Computed values

formula	symmetry	theory	remark	net magnetic moment μ [Bohr magnetons per atom]
F6FeInPb	#156	r2SCAN-L	-	0.56
AlBi2CrO6	#146	GGA-PBEsol	-	0.30
AlFeNiTa	#216	HSE	-	0.50
InMn	#221	v2-sregTM	not the ground state	1.75